Computed values

We ran r2SCAN on a neutral In vacancy in In4Rh5Sc [C2/m] (In-rich) and found that its defect formation enthalpy ΔH_f is 1.91 eV.
When Cd3Sc2Sn3 [P63/mcm] is calculated with r2SCAN, the heat of formation is -0.24 eV per atom.
When FeLiO2 [Fd-3m] is calculated with r2SCANh, the heat of formation is -1.98 eV per atom. Experimentally, FeLiO2 (cubic, Fm-3m) has a formation enthalpy of -769 kJ/mol, or -1.993 eV/atom (298 K).
We ran r2SCAN+rVV10 on CaBi2O4 [I4/mmm] and found that its calculated E_g is 0.73 eV.
When Bi2CZr2 [P-3m1] is calculated with r2SCAN, the heat of formation is -0.66 eV per atom.
We ran r2SCAN on B2 CoHf [Pm-3m] and found that its bulk elastic modulus is 151 GPa.
We ran r2SCAN on MgFe2Ir4Be [I41/amd] and found that its maximum local moment m_max is 3.34 μB, its μ_0M is 0.92 T, its magnitude of the spin polarization at the Fermi level is 69 % and its energy of the lowest non-ferromagnetic order relative to the ferromagnetic state is 93 meV per magnetic atom.
When Sr6GeSiN6 [R-3] (no spin) is calculated with r2SCAN, the density is 4.55 g/cm3 and the cohesion energy is 4.35 eV per atom.
When the (1 0 4) surface plane of Mg3O13Sn5 [P-1] is calculated with r2SCAN+rVV10, the ionization potential (IP) is 6.95 eV.
When Hf11NiO24 [P-1] is calculated with r2SCAN+U, the magnetic moment per atom is 0.00 μB/atom.
We ran HSEsol on half-Heusler MgNiSb and found that its volume is 17.7 A^3/atom.
When Ag2CdGeS3Se [Pc] is calculated with r2SCAN, the magnetic moment per atom is 0.00 μB/atom.
When MgNi2H3 [I4/mmm] is calculated with r2SCAN, the volume is 7.7 A^3/atom.
When Ni2PtGa [Cmcm] is calculated with r2SCAN, the volume is 12.5 A^3/atom.
When KLaMgO6Te [I-4] is calculated with HSEsol, the calculated E_g is 4.86 eV.
When Mn2O3 [Pbcn] is calculated with HSE06, the calculated E_g is 1.68 eV. When Mn2O3 (ζ, perovskite, P-1) is measured, the band gap is 0.45 eV (direct).